Calculated properties

| Formula | Space group | Functional | Remark | Energy of mixing from Al2Te2S3 and Al2Se2S3 in the C2/m structure [meV/atom] |
|---|---|---|---|---|
| Al₂TeSeS₃ | Cm | PBE0 | doubtful: it includes the strain energy of another functional's geometry | -5.373 |